a Si dangling bond back-bonded to three Si atoms near the HfO2/Si(001) interface (0.7 Å into the Si from interface 2, the lower (001) face of Si against HfO2, total charge 0, reaction: Si• + H2S → Si-SH + H) was studied in LC-ωPBE (remark: one path at one site in one model; a route with other bond changes is lower; the released atom ends up bonded, not free; not checked against measurements), where its energy of the transition state relative to the neutral dangling bond alone and H2S in the gas equals 0.62 eV. a silicon dangling bond with two O back-bonds and one Si back-bond near the SiO2/Si(110) interface (1.4 Å into the amorphous SiO2 from interface 1, total charge 0, reaction: among the atoms of Si• + H2S, a step that breaks S-H and forms Si-H) was studied in RPBE (remark: one path at one site in one model; a more direct path may be much lower; not checked against measurements), where its energy of the transition state relative to the neutral dangling bond alone and H2S in the gas equals 1.71 eV.